When BiGa$_3$(BO$_3$)$_4$ (space group R32) is calculated with r²SCAN, the k²_max (thickness-shear mode) is 2.4 %, the thin-film piezo coefficient e31f (max.) is 0.74 C m⁻² and the largest energy harvesting figure of merit e$_{31}$,f²/ε is 5.0 GPa.

When Na$_4$MgSi$_2$Se$_6$ (space group C2) is calculated with r²SCAN, the k²_max (thickness-shear mode) is 0.3 %, the thin-film piezo coefficient e31f (max.) is 0.07 C m⁻² and the largest energy harvesting figure of merit e$_{31}$,f²/ε is 0.06 GPa.

When TaV$_2$MoO$_6$ (space group R3) is calculated with r²SCAN+U and HSE06, the k²_max (thickness-shear mode) is 2.7 %, the thin-film piezo coefficient e31f (max.) is 0.75 C m⁻² and the largest energy harvesting figure of merit e$_{31}$,f²/ε is 4.2 GPa.

When AgCuAl2O4 (space group P-6m2) is calculated with r²SCAN, the k²_max (thickness-shear mode) is 0.0 %, the thin-film piezo coefficient e31f (max.) is 0.02 C m⁻² and the largest energy harvesting figure of merit e$_{31}$,f²/ε is 0 GPa.

When TaTeO5 (space group P1) is calculated with r²SCAN, the k²_max (thickness-shear mode) is 5.8 %, the thin-film piezo coefficient e31f (max.) is 1.71 C m⁻² and the largest energy harvesting figure of merit e$_{31}$,f²/ε is 18.7 GPa.

We ran r²SCAN+rVV10 and r²SCAN on Y$_3$AlSe$_6$ (space group Cmc2$_1$) and found that its k²_max (thickness-shear mode) is 0.1 %, its thin-film piezo coefficient e31f (max.) is 0.15 C m⁻² and its largest energy harvesting figure of merit e$_{31}$,f²/ε is 0.21 GPa.

When TiRuIrAl (space group F-43m) is calculated with r²SCAN, the k²_max (thickness-shear mode) is 0.3 %, the thin-film piezo coefficient e31f (max.) is 0.52 C m⁻² and the largest energy harvesting figure of merit e$_{31}$,f²/ε is 0.62 GPa.

We ran r²SCAN on Zn$_2$BeO$_3$ (space group Imm2) and found that its k²_max (thickness-shear mode) is 7.8 %, its thin-film piezo coefficient e31f (max.) is 0.82 C m⁻² and its largest energy harvesting figure of merit e$_{31}$,f²/ε is 9.0 GPa.

When InAsO3 (space group R3m) is calculated with r²SCAN, the k²_max (thickness-shear mode) is 20.2 %, the thin-film piezo coefficient e31f (max.) is 0.96 C m⁻² and the largest energy harvesting figure of merit e$_{31}$,f²/ε is 12.1 GPa.

We ran r²SCAN on ZrAsO4 (space group Cm) and found that its k²_max (thickness-shear mode) is 1.8 %, its thin-film piezo coefficient e31f (max.) is 0.35 C m⁻² and its largest energy harvesting figure of merit e$_{31}$,f²/ε is 1.2 GPa.

When MnGa2Se4 (space group I-4) is calculated with r²SCAN and PBEsol+U, the k²_max (thickness-shear mode) is 0.2 %, the thin-film piezo coefficient e31f (max.) is 0.11 C m⁻² and the largest energy harvesting figure of merit e$_{31}$,f²/ε is 0.1 GPa.

When Mg$_3$MnTe$_4$ (space group Pmn2$_1$) is calculated with r²SCAN+rVV10 and HSE06, the k²_max (thickness-shear mode) is 2.2 %, the thin-film piezo coefficient e31f (max.) is 0.22 C m⁻² and the largest energy harvesting figure of merit e$_{31}$,f²/ε is 0.7 GPa.

We ran r²SCAN+rVV10 and r²SCAN on ZnGaAlTe$_4$ (space group I-4) and found that its k²_max (thickness-shear mode) is 0.1 %, its thin-film piezo coefficient e31f (max.) is 0.06 C m⁻² and its largest energy harvesting figure of merit e$_{31}$,f²/ε is 0.04 GPa.

When BaSrSiO4 (space group P212121) is calculated with r²SCAN, the k²_max (thickness-shear mode) is 0.1 %, the thin-film piezo coefficient e31f (max.) is 0.13 C m⁻² and the largest energy harvesting figure of merit e$_{31}$,f²/ε is 0.14 GPa.

We ran r²SCAN+rVV10 and r²SCAN on AgInGeTe$_4$ (space group I-4) and found that its k²_max (thickness-shear mode) is 0.9 %, its thin-film piezo coefficient e31f (max.) is 0.17 C m⁻² and its largest energy harvesting figure of merit e$_{31}$,f²/ε is 0.26 GPa.

We ran r²SCAN on TaFeRuGa (space group F-43m) and found that its k²_max (thickness-shear mode) is 0.1 %, its thin-film piezo coefficient e31f (max.) is 0.33 C m⁻² and its largest energy harvesting figure of merit e$_{31}$,f²/ε is 0.23 GPa.